Formula  Space group  Theory  Remark  Result
Pb2TeO5  C2/c  r2SCAN meta-GGA  without LO-TO splitting  highest-frequency Γ mode without LO–TO splitting 691 1/cm
K2P3  #69  r2SCAN and r2SCAN+rVV10  -  ε_inf 4.68; ionic dielectric constant 2.60; optical refractive index 2.16; birefringence Δn 0.396; normal-incidence reflectance below the band gap 0.135; electronic polarizability 18.4 Å³ per formula unit